Computed values

- Ca₂Au₆Sb (P3̄m1), (101̄0) surface, film thickness 16.5 Å: HSE density of states within about 0.2 eV of the Fermi level 0.284 states/eV per atom
- NiAu₂CuSn₂ (Immm), (010) surface, film thickness 8.3 Å: GGA-PBEsol (remark: doubtful) density of states within about 0.2 eV of the Fermi level 0.442 states/eV per atom
- TaWCr2 (Fm-3m), (110) surface, 4.3 Å film: GGA-PBEsol density of states within about 0.2 eV of the Fermi level 1.332 states/eV per atom
- HfTi₅Ga₆ (Immm), (001) surface, film thickness 11.9 Å: r²SCAN density of states within about 0.2 eV of the Fermi level 0.749 states/eV per atom
- CaZnSn (F4̄3m): r²SCAN density of states within about 0.2 eV of the Fermi level 0.109 states/eV per atom
- Nb₃B₄ (Immm): r²SCAN density of states within about 0.2 eV of the Fermi level 0.279 states/eV per atom
- FeCo₅Zn₂ (I4/mmm), (100) surface, film thickness 9.8 Å: MS1 density of states within about 0.2 eV of the Fermi level 0.483 states/eV per atom, spin polarisation near the Fermi level -30.20 %, largest spin moment on one atom 2.941 μB
- YGa₃Al₂ (P3̄m1), (112̄0) surface, film thickness 11.3 Å: v2-sregTM density of states within about 0.2 eV of the Fermi level 0.518 states/eV per atom
- SrCaPtAu, film, in (110) orientation,, ~8 Å thick, outermost Au replaced by Pd: GGA-PBEsol (remark: doubtful) density of states within about 0.2 eV of the Fermi level 0.322 states/eV per atom
- TiRuRhZn (P4mm), (110) surface, film thickness 4.3 Å: r²SCAN (remark: doubtful) density of states within about 0.2 eV of the Fermi level 1.166 states/eV per atom
- Co₄PdNi (P6̄m2), (112̄0) surface, film thickness 3.8 Å: HSE density of states within about 0.2 eV of the Fermi level 0.276 states/eV per atom, spin polarisation near the Fermi level -17.59 %, largest spin moment on one atom 2.212 μB
- NbNiAs, film, in (100) orientation,, ~9 Å thick, outermost As replaced by Ge: HSE density of states within about 0.2 eV of the Fermi level 0.346 states/eV per atom
- MgWRh₂ (P4/mmm), (110) surface, film thickness 8.1 Å: MS-PBEl density of states within about 0.2 eV of the Fermi level 0.753 states/eV per atom
- NdNi₂P₂ (I4/mmm): r²SCAN density of states within about 0.2 eV of the Fermi level 0.395 states/eV per atom, spin polarisation near the Fermi level 9.61 %, largest spin moment on one atom 3.088 μB
- Zr2Sn (P4/nmm), (100) surface, 10.2 Å film: r²SCAN density of states within about 0.2 eV of the Fermi level 1.203 states/eV per atom
- Ir2MnTe6, (010) film, about 8 Å thick (on the ordered crystal's own axes): GGA-PBEsol density of states within about 0.2 eV of the Fermi level 0.566 states/eV per atom, spin polarisation near the Fermi level -0.25 %, largest spin moment on one atom 3.235 μB
- ScAgSn (P6₃mc), (101̄0) surface, film thickness 15.8 Å: HSE density of states within about 0.2 eV of the Fermi level 0.272 states/eV per atom
- Ti2Te (C2/m), (100) surface, 14.1 Å film: vdW-DF-C09 density of states within about 0.2 eV of the Fermi level 1.010 states/eV per atom
- RuGeSi (P4/nmm), (001) surface, 5.4 Å film: HSE density of states within about 0.2 eV of the Fermi level 0.432 states/eV per atom
- Sc₄RuPd₃ (P4/mmm), (110) surface, film thickness 6.8 Å: HISS density of states within about 0.2 eV of the Fermi level 0.501 states/eV per atom
- FeCu₂Al₄ (R3̄m), (0001) surface, film thickness 6.6 Å: WC density of states within about 0.2 eV of the Fermi level 0.453 states/eV per atom, spin polarisation near the Fermi level 15.45 %, largest spin moment on one atom 0.504 μB
- Mo₂CSi (P6̄m2), (112̄0) surface, film thickness 7.4 Å: MS-B86bl density of states within about 0.2 eV of the Fermi level 0.549 states/eV per atom
- CmAs (Fm3̄m), (001) surface, film thickness 11.6 Å: r²SCAN density of states within about 0.2 eV of the Fermi level 0.077 states/eV per atom, spin polarisation near the Fermi level 90.13 %, largest spin moment on one atom 6.595 μB
- PdNb₂Te₆ (C2/m), isolated sheet, 2-layer: rVV10 density of states within about 0.2 eV of the Fermi level 0.314 states/eV per atom